Simulation summary

r2SCAN+rVV10 predicts that HoIBr2 (space group C2/m, no. 12) has an effective hole mass 3° away from the [101] direction of 0.63 m_0, a b-axis hole mass mh,b of 1.9 m_0 and an effective hole mass 2° away from the [10−1] direction of 3.6 m_0.